Simulation summary

Formula; Space group; System; Theory; Result
Rb5Cl3Br2; #71; +1% (001) biaxial strain, out-of-plane dimension fixed; HSE06@PBE; calculated smallest direct gap 5.646 eV
TaNbS8; #89; +1.2% [100]/[001] shear strain; PET-MAD-S 1.6 (machine-learned potential); "energy relative to the unstrained cell 0.394 meV/atom; shear stress 0.555 GPa"